First-principles data

According to PET-MAD (a learned potential), Ir Σ3(112) with substitutional Si at the compressed GB site has a segregation energy per defect of 0.182 eV, a boundary energy of 1.00 J/m² and an excess volume of 0.840 Å.

At the r2SCAN level, W Σ3(111) with substitutional S at the compressed GB site shows a segregation energy per defect of -3.22 eV, a boundary energy of -0.35 J/m², an excess volume of 0.917 Å and a specific resistance of 1.727 fΩ m².